Computed values

monoclinic HfO2 [P21/c], C on O's site next to C on O's site, charge -1, spin 1/2, on the O site with 4 Hf at a mean 2.20 Å and the O site with 3 Hf at a mean 2.08 Å, about C1 symmetry, nucleus: Hf with 6 O at 2.10 to 2.20 Å and 1 C at 2.35 Å, 2.93 Å from the atom with the most spin
functional: DD-PBE0 on HSE06 geometries
remark: hardly checked against measurements for such a metal; the orbital term is left out, and may be large; the isotropic part lacks core polarization
isotropic ¹⁷⁷Hf hyperfine coupling a: 76.2 MHz
axial ¹⁷⁷Hf hyperfine coupling b (A∥ = a + 2b): 6.09 MHz